Simulation summary

r²SCAN+rVV10 predicts that one CO2 molecule in amorphous carbon hydrogenated to 36 at.% H (model composition C96H54) (at one cell's bottleneck, in a ring of 17 C atoms, centred 1.46 Å from the nearest atom of the undisturbed glass, closest contact O to H 1.98 Å, at the transition state) (remark: the glass is a bond-switching model; for the intact gas, which may also react with the glass) has an ω_harm of the guest (7th highest mode, fixed host) of 220 cm⁻¹ and an ω_harm of the guest (8th highest mode, fixed host) of 200 cm⁻¹. r²SCAN+rVV10 predicts that one H2O molecule in amorphous SiO_x (x = 1.5) in a supercell of composition Si44O66 (at one cell's bottleneck, in a ring of 10 Si and 9 O atoms, centred 2.52 Å from the nearest atom of the undisturbed glass, closest contact H to O 1.76 Å, at the transition state) (remark: the glass is a bond-switching model) has a largest harmonic wavenumber of the guest species with the host immobilized of 3800 cm⁻¹, a 2nd highest harmonic frequency of the guest (host atoms fixed) of 3700 cm⁻¹, a 3rd highest harmonic normal-mode frequency of the gas species with the glass network fixed of 1620 cm⁻¹, an ω_harm of the guest (4th highest mode, fixed host) of 530 cm⁻¹, an ω_harm of the guest (5th highest mode, fixed host) of 420 cm⁻¹ and an ω_harm of the guest (6th highest mode, fixed host) of 320 cm⁻¹. r²SCAN+rVV10 predicts that one Kr atom in porous carbon-doped oxide (SiCOH) with a methyl-to-silicon ratio of 2:3 (Si27C18O45H54 supercell) (at one cell's bottleneck, centred 2.69 Å from the nearest atom of the undisturbed glass, closest contact Kr to H 2.78 Å, at the transition state) (remark: the glass is a bond-switching model) has a largest harmonic wavenumber of the guest species with the host immobilized of 90 cm⁻¹ and a 2nd highest harmonic frequency of the guest (host atoms fixed) of 30 cm⁻¹. r²SCAN+rVV10 gives one Ar atom in amorphous phase of Si4O5N2 (at one cell's lowest site, centred 2.85 Å from the nearest atom of the undisturbed glass, closest contact Ar to O 2.94 Å, at rest) (remark: a learned potential made the glass) a largest harmonic wavenumber of the guest species with the host immobilized of 140 cm⁻¹, a 2nd highest harmonic frequency of the guest (host atoms fixed) of 90 cm⁻¹ and a 3rd highest harmonic normal-mode frequency of the gas species with the glass network fixed of 60 cm⁻¹. r²SCAN+rVV10 gives one Ar atom in amorphous phase of GeS2 (at one cell's lowest site, centred 3.58 Å from the nearest atom of the undisturbed glass, closest contact Ar to S 3.61 Å, at rest) (remark: a learned potential made the glass) a largest harmonic wavenumber of the guest species with the host immobilized of 40 cm⁻¹ and a 2nd highest harmonic frequency of the guest (host atoms fixed) of 30 cm⁻¹. r²SCAN+rVV10 gives one CO molecule in hydrogenated amorphous silicon carbonitride (SiCN:H) with 39% H (modelled as Si36N22C28H54) (at one cell's lowest site, centred 2.96 Å from the nearest atom of the undisturbed glass, closest contact C to H 2.66 Å, at rest) (remark: the glass is a bond-switching model; for the intact gas, which may also react with the glass) a largest harmonic wavenumber of the guest species with the host immobilized of 2170 cm⁻¹, a 2nd highest harmonic frequency of the guest (host atoms fixed) of 140 cm⁻¹, a 3rd highest harmonic normal-mode frequency of the gas species with the glass network fixed of 110 cm⁻¹, an ω_harm of the guest (4th highest mode, fixed host) of 60 cm⁻¹, an ω_harm of the guest (5th highest mode, fixed host) of 50 cm⁻¹ and an ω_harm of the guest (6th highest mode, fixed host) of 40 cm⁻¹. r²SCAN+rVV10 predicts that one H2O molecule in amorphous phase of Ta2O5 (at one cell's bottleneck, centred 1.58 Å from the nearest atom of the undisturbed glass, closest contact H to O 1.45 Å, at the transition state) (remark: a learned potential made the glass; bonds of the glass change; for the intact gas, which may also react with the glass; the gas reacts beyond the saddle; one of the path's saddles is unconfirmed, so the barrier may be too low; a lower path may be missing) has a largest harmonic wavenumber of the guest species with the host immobilized of 3630 cm⁻¹, a 2nd highest harmonic frequency of the guest (host atoms fixed) of 2970 cm⁻¹, a 3rd highest harmonic normal-mode frequency of the gas species with the glass network fixed of 1460 cm⁻¹, an ω_harm of the guest (4th highest mode, fixed host) of 1190 cm⁻¹, an ω_harm of the guest (5th highest mode, fixed host) of 760 cm⁻¹ and an ω_harm of the guest (6th highest mode, fixed host) of 590 cm⁻¹. r²SCAN+rVV10 gives one Ar atom in hybrid organosilica glass (SiCOH) with CH2 substituted for one in four bridging oxygens (simulation cell Si32C16O48H32) (at one cell's bottleneck, in a ring of 11 Si, 3 C and 8 O atoms, centred 0.89 Å from the nearest atom of the undisturbed glass, closest contact Ar to H 2.37 Å, at the transition state) (remark: the glass is a bond-switching model) a largest harmonic wavenumber of the guest species with the host immobilized of 220 cm⁻¹ and a 2nd highest harmonic frequency of the guest (host atoms fixed) of 170 cm⁻¹. r²SCAN+rVV10 predicts that one Xe atom in carbon-doped oxide (SiCOH) with one CH3 for every three Si (amorphous Si30C10O55H30 model) (at one cell's bottleneck, centred 1.5 Å from the nearest atom of the undisturbed glass, closest contact Xe to H 2.81 Å, at the transition state) (remark: the glass is a bond-switching model) has a largest harmonic wavenumber of the guest species with the host immobilized of 100 cm⁻¹ and a 2nd highest harmonic frequency of the guest (host atoms fixed) of 80 cm⁻¹. r²SCAN+rVV10 gives one Ar atom in amorphous phase of Al2SiO5 (at one cell's bottleneck, in a ring of 4 Al, 2 Si and 6 O atoms, centred 1.58 Å from the nearest atom of the undisturbed glass, closest contact Ar to O 2.51 Å, at the transition state) (remark: a learned potential made the glass; bonds of the glass change) a largest harmonic wavenumber of the guest species with the host immobilized of 320 cm⁻¹ and a 2nd highest harmonic frequency of the guest (host atoms fixed) of 250 cm⁻¹. r²SCAN+rVV10 gives one H2 molecule in amorphous phase of HfO2 (at one cell's lowest site, centred 2.41 Å from the nearest atom of the undisturbed glass, closest contact H to O 2.20 Å, at rest) (remark: a learned potential made the glass; for the intact gas, which may also react with the glass) a largest harmonic wavenumber of the guest species with the host immobilized of 4150 cm⁻¹, a 2nd highest harmonic frequency of the guest (host atoms fixed) of 800 cm⁻¹, a 3rd highest harmonic normal-mode frequency of the gas species with the glass network fixed of 610 cm⁻¹, an ω_harm of the guest (4th highest mode, fixed host) of 530 cm⁻¹, an ω_harm of the guest (5th highest mode, fixed host) of 490 cm⁻¹ and an ω_harm of the guest (6th highest mode, fixed host) of 320 cm⁻¹. r²SCAN+rVV10 predicts that one N2 molecule in borophosphosilicate glass with three B and two P to 14 Si (modelled as Si28B6P4O75) (at one cell's lowest site, centred 3.06 Å from the nearest atom of the undisturbed glass, closest contact N to O 3.03 Å, at rest) (remark: the glass is a bond-switching model) has a largest harmonic wavenumber of the guest species with the host immobilized of 2490 cm⁻¹, a 2nd highest harmonic frequency of the guest (host atoms fixed) of 140 cm⁻¹, a 3rd highest harmonic normal-mode frequency of the gas species with the glass network fixed of 140 cm⁻¹, an ω_harm of the guest (4th highest mode, fixed host) of 90 cm⁻¹, an ω_harm of the guest (5th highest mode, fixed host) of 70 cm⁻¹ and an ω_harm of the guest (6th highest mode, fixed host) of 50 cm⁻¹. r²SCAN+rVV10 gives one N2 molecule in amorphous SiO2 of low density (at one cell's lowest site, centred 3.29 Å from the nearest atom of the undisturbed glass, closest contact N to O 3.29 Å, at rest) (remark: the glass is a bond-switching model) a largest harmonic wavenumber of the guest species with the host immobilized of 2500 cm⁻¹, a 2nd highest harmonic frequency of the guest (host atoms fixed) of 90 cm⁻¹, a 3rd highest harmonic normal-mode frequency of the gas species with the glass network fixed of 70 cm⁻¹, an ω_harm of the guest (4th highest mode, fixed host) of 70 cm⁻¹ and an ω_harm of the guest (5th highest mode, fixed host) of 50 cm⁻¹. r²SCAN+rVV10 predicts that one H2O molecule in silicon-rich hydrogenated amorphous silicon nitride (SiN:H) with 13% H (modelled as Si52N56H16) (at one cell's lowest site, centred 2.32 Å from the nearest atom of the undisturbed glass, closest contact H to N 1.83 Å, at rest) (remark: the glass is a bond-switching model; for the intact gas, which may also react with the glass) has an ω_harm of the guest (7th highest mode, fixed host) of 290 cm⁻¹, an ω_harm of the guest (8th highest mode, fixed host) of 240 cm⁻¹ and an ω_harm of the guest (9th highest mode, fixed host) of 190 cm⁻¹. r²SCAN+rVV10 predicts that one Kr atom in a-SiOC (9 at.% C, H-free, Si42C10O64 supercell) (at one cell's bottleneck, in a ring of 9 Si and 9 O atoms, centred 2.46 Å from the nearest atom of the undisturbed glass, closest contact Kr to O 2.66 Å, at the transition state) (remark: the glass is a bond-switching model) has a largest harmonic wavenumber of the guest species with the host immobilized of 160 cm⁻¹ and a 2nd highest harmonic frequency of the guest (host atoms fixed) of 120 cm⁻¹. r²SCAN+rVV10 gives one CH4 molecule in a-SiCN:H with 21 at.% H (modeled as Si46N32C26H28) (at one cell's bottleneck, in a ring of 7 Si, 2 C and 5 N atoms, centred 0.42 Å from the nearest atom of the undisturbed glass, closest contact H to Si 1.86 Å, at the transition state) (remark: the glass is a bond-switching model; bonds of the glass change; for the intact gas, which may also react with the glass) an ω_harm of the guest (7th highest mode, fixed host) of 1380 cm⁻¹, an ω_harm of the guest (8th highest mode, fixed host) of 1310 cm⁻¹, an ω_harm of the guest (9th highest mode, fixed host) of 1280 cm⁻¹, an ω_harm of the guest (10th highest mode, fixed host) of 820 cm⁻¹, an ω_harm of the guest (11th highest mode, fixed host) of 640 cm⁻¹ and an ω_harm of the guest (12th highest mode, fixed host) of 460 cm⁻¹. r²SCAN+rVV10 gives one HF molecule in hydrogenated a-SiC containing 42 atom % H (Si40C44H60 supercell) (at one cell's lowest site, centred 2.23 Å from the nearest atom of the undisturbed glass, closest contact H to H 1.45 Å, at rest) (remark: the glass is a bond-switching model) a largest harmonic wavenumber of the guest species with the host immobilized of 3470 cm⁻¹, a 2nd highest harmonic frequency of the guest (host atoms fixed) of 620 cm⁻¹, a 3rd highest harmonic normal-mode frequency of the gas species with the glass network fixed of 570 cm⁻¹, an ω_harm of the guest (4th highest mode, fixed host) of 170 cm⁻¹, an ω_harm of the guest (5th highest mode, fixed host) of 90 cm⁻¹ and an ω_harm of the guest (6th highest mode, fixed host) of 70 cm⁻¹. r²SCAN+rVV10 gives one H2O molecule in amorphous AlN (at one cell's lowest site, centred 2.48 Å from the nearest atom of the undisturbed glass, closest contact H to N 1.62 Å, at rest) (remark: a learned potential made the glass; bonds of the glass change; for the intact gas, which may also react with the glass) an ω_harm of the guest (7th highest mode, fixed host) of 460 cm⁻¹, an ω_harm of the guest (8th highest mode, fixed host) of 320 cm⁻¹ and an ω_harm of the guest (9th highest mode, fixed host) of 260 cm⁻¹. r²SCAN+rVV10 gives one CH4 molecule in phosphosilicate glass (PSG) with P:Si = 1:8 (Si32P4O74 model) (at one cell's bottleneck, in a ring of 9 Si, 1 P and 10 O atoms, centred 2.12 Å from the nearest atom of the undisturbed glass, closest contact H to O 2.07 Å, at the transition state) (remark: the glass is a bond-switching model) a largest harmonic wavenumber of the guest species with the host immobilized of 3250 cm⁻¹, a 2nd highest harmonic frequency of the guest (host atoms fixed) of 3250 cm⁻¹, a 3rd highest harmonic normal-mode frequency of the gas species with the glass network fixed of 3190 cm⁻¹, an ω_harm of the guest (4th highest mode, fixed host) of 3070 cm⁻¹, an ω_harm of the guest (5th highest mode, fixed host) of 1610 cm⁻¹ and an ω_harm of the guest (6th highest mode, fixed host) of 1570 cm⁻¹. r²SCAN+rVV10 gives one CO2 molecule in a-Si:H (10% H, H12Si108 cell) (at one cell's lowest site, centred 2.8 Å from the nearest atom of the undisturbed glass, closest contact O to Si 2.87 Å, at rest) (remark: a learned potential made the glass; for the intact gas, which may also react with the glass) a largest harmonic wavenumber of the guest species with the host immobilized of 2370 cm⁻¹, a 2nd highest harmonic frequency of the guest (host atoms fixed) of 1330 cm⁻¹, a 3rd highest harmonic normal-mode frequency of the gas species with the glass network fixed of 520 cm⁻¹, an ω_harm of the guest (4th highest mode, fixed host) of 440 cm⁻¹, an ω_harm of the guest (5th highest mode, fixed host) of 200 cm⁻¹ and an ω_harm of the guest (6th highest mode, fixed host) of 200 cm⁻¹. r²SCAN+rVV10 gives one H2O molecule in organosilicate glass (SiCOH) with one methyl group to each Si (modelled as Si22C22O33H66) (at one cell's lowest site, centred 2.72 Å from the nearest atom of the undisturbed glass, closest contact H to O 2.14 Å, at rest) (remark: the glass is a bond-switching model) a largest harmonic wavenumber of the guest species with the host immobilized of 3810 cm⁻¹, a 2nd highest harmonic frequency of the guest (host atoms fixed) of 3690 cm⁻¹, a 3rd highest harmonic normal-mode frequency of the gas species with the glass network fixed of 1630 cm⁻¹, an ω_harm of the guest (4th highest mode, fixed host) of 430 cm⁻¹, an ω_harm of the guest (5th highest mode, fixed host) of 350 cm⁻¹ and an ω_harm of the guest (6th highest mode, fixed host) of 260 cm⁻¹. r²SCAN+rVV10 gives one Kr atom in amorphous HfSiO4 (at one cell's bottleneck, in a ring of 4 Hf, 2 Si and 6 O atoms, centred 2.04 Å from the nearest atom of the undisturbed glass, closest contact Kr to O 2.67 Å, at the transition state) (remark: a learned potential made the glass; the top is approximate, as no saddle converged) a largest harmonic wavenumber of the guest species with the host immobilized of 210 cm⁻¹ and a 2nd highest harmonic frequency of the guest (host atoms fixed) of 120 cm⁻¹. r²SCAN+rVV10 predicts that one H2O molecule in amorphous phase of Si2N2O (at one cell's bottleneck, in a ring of 7 Si, 5 N and 2 O atoms, centred 1.79 Å from the nearest atom of the undisturbed glass, closest contact H to O 1.42 Å, at the transition state) (remark: a learned potential made the glass; for the intact gas, which may also react with the glass) has an ω_harm of the guest (7th highest mode, fixed host) of 510 cm⁻¹ and an ω_harm of the guest (8th highest mode, fixed host) of 440 cm⁻¹. r²SCAN+rVV10 predicts that one Ne atom in SiBCN glass (H atomic fraction 8%, model stoichiometry Si28B24N54C8H10) (at one cell's bottleneck, in a ring of 7 Si, 2 B and 9 N atoms, centred 1.73 Å from the nearest atom of the undisturbed glass, closest contact Ne to H 1.84 Å, at the transition state) (remark: the glass is a bond-switching model; the top is approximate, as no saddle converged) has a largest harmonic wavenumber of the guest species with the host immobilized of 240 cm⁻¹ and a 2nd highest harmonic frequency of the guest (host atoms fixed) of 80 cm⁻¹. r²SCAN+rVV10 gives one H2 molecule in amorphous phase of Nb2O5 (at one cell's bottleneck, in a ring of 6 Nb and 6 O atoms, centred 2.03 Å from the nearest atom of the undisturbed glass, closest contact H to O 2.04 Å, at the transition state) (remark: a learned potential made the glass) a largest harmonic wavenumber of the guest species with the host immobilized of 4440 cm⁻¹, a 2nd highest harmonic frequency of the guest (host atoms fixed) of 840 cm⁻¹, a 3rd highest harmonic normal-mode frequency of the gas species with the glass network fixed of 660 cm⁻¹, an ω_harm of the guest (4th highest mode, fixed host) of 550 cm⁻¹ and an ω_harm of the guest (5th highest mode, fixed host) of 430 cm⁻¹. r²SCAN+rVV10 gives one CO2 molecule in SiOCN glass (H atomic fraction 11%, model stoichiometry Si40O40N18C10H14) (at one cell's lowest site, centred 2.93 Å from the nearest atom of the undisturbed glass, closest contact O to H 2.40 Å, at rest) (remark: the glass is a bond-switching model; for the intact gas, which may also react with the glass) an ω_harm of the guest (7th highest mode, fixed host) of 70 cm⁻¹, an ω_harm of the guest (8th highest mode, fixed host) of 60 cm⁻¹ and an ω_harm of the guest (9th highest mode, fixed host) of 50 cm⁻¹. r²SCAN+rVV10 predicts that one Cl2 molecule in Si36F8O68 model of FSG (SiOF) containing 7 atom % F (at one cell's lowest site, centred 2.8 Å from the nearest atom of the undisturbed glass, closest contact Cl to O 2.82 Å, at rest) (remark: the glass is a bond-switching model) has a largest harmonic wavenumber of the guest species with the host immobilized of 550 cm⁻¹, a 2nd highest harmonic frequency of the guest (host atoms fixed) of 120 cm⁻¹, a 3rd highest harmonic normal-mode frequency of the gas species with the glass network fixed of 90 cm⁻¹, an ω_harm of the guest (4th highest mode, fixed host) of 80 cm⁻¹, an ω_harm of the guest (5th highest mode, fixed host) of 70 cm⁻¹ and an ω_harm of the guest (6th highest mode, fixed host) of 50 cm⁻¹. r²SCAN+rVV10 predicts that one H2 molecule in sp²-bonded amorphous BN (at one cell's lowest site, centred 2.88 Å from the nearest atom of the undisturbed glass, closest contact H to N 2.68 Å, at rest) (remark: the glass is a bond-switching model; for the intact gas, which may also react with the glass) has a largest harmonic wavenumber of the guest species with the host immobilized of 4310 cm⁻¹, a 2nd highest harmonic frequency of the guest (host atoms fixed) of 400 cm⁻¹, a 3rd highest harmonic normal-mode frequency of the gas species with the glass network fixed of 360 cm⁻¹, an ω_harm of the guest (4th highest mode, fixed host) of 320 cm⁻¹, an ω_harm of the guest (5th highest mode, fixed host) of 270 cm⁻¹ and an ω_harm of the guest (6th highest mode, fixed host) of 170 cm⁻¹. r²SCAN+rVV10 predicts that one He atom in amorphous phase of Zr2Al2O7 (at one cell's bottleneck, in a ring of 2 Al, 2 Zr and 4 O atoms, centred 1.59 Å from the nearest atom of the undisturbed glass, closest contact He to Al 1.74 Å, at the transition state) (remark: a learned potential made the glass; bonds of the glass change) has a largest harmonic wavenumber of the guest species with the host immobilized of 860 cm⁻¹ and a 2nd highest harmonic frequency of the guest (host atoms fixed) of 610 cm⁻¹.